DFT results

TaVPd₂ (space group P4mm, tetragonal) | r2SCAN meta-GGA | density: 12.09 g/cm³ | mean distance to the nearest neighbour: 2.634 Å | mean distance from Ta to its 14 nearest neighbours: 2.903 Å | mean distance from V to its 14 nearest neighbours: 2.873 Å
In₃GaSe₂S₂ (space group R3m, rhombohedral), +1% isotropic strain within the (0001) plane | rVV10 (remark: without LO-TO splitting) | highest zone-center phonon: 263 cm-1
Al7N2P4As (space group R3m) | GGA-PBEsol | bulk modulus: 96 GPa
Mg₃TaRh₄ (space group R3̄m, rhombohedral) | GGA-PBEsol | formation energy: -0.58 eV/atom